Calculated properties

| formula | case | method | remark | electric quadrupole coupling constant C_Q of the O-17 nucleus [MHz] |
|---|---|---|---|---|
| low-density amorphous InGaZnO4 (5.53 g/cm³) | O atom (bonded to 1 Ga and 3 Zn; to 1 Ga and 2 Zn without the defect; 2.98 Å from the defect) at interstitial H (charge -1; as a hydroxyl; nearest metals Zn at 2.3 Å, In at 2.6 Å, Zn at 2.9 Å, In at 2.9 Å and Ga at 2.9 Å) | LAK on r2SCAN geometries | such values missed their lab check; a learned potential made the glass; metals trap two of the electrons, and in HSE06 such forms are almost never as stable as charge +1 | 2.50 |